{"compound": "YRu2P2", "space_group": "I4/mmm, no. 139", "method": "r2SCAN", "remark": "without LO-TO splitting", "maximum zone-center phonon frequency (no LO-TO splitting) [cm-1]": 415}
{"compound": "GaPTe3Se", "space_group": "P1, no. 1", "method": "HSE06", "lattice parameter a [Å]": 6.154, "lattice constant b [Å]": 6.293, "c-axis lattice parameter [Å]": 6.593, "ρ_calc [g/cm^3]": 4.800, "average nearest-neighbor distance ⟨dNN⟩ [Å]": 2.381, "mean interatomic distance between gallium and its 4 nearest neighbouring atoms [Å]": 2.592}
{"compound": "TaZrCrMo3", "space_group": "R3m, no. 160", "method": "PET-OMat-S (machine-learned potential)", "remark": "without LO-TO splitting", "maximum zone-center phonon frequency (no LO-TO splitting) [cm-1]": 348}
{"compound": "AgSnGaF6", "space_group": "P3, no. 143", "system": "-3% biaxial strain in the (0001) plane", "method": "r2SCAN", "lattice parameter a [Å]": 5.424, "c-axis lattice parameter [Å]": 4.689, "ρ_calc [g/cm^3]": 5.703}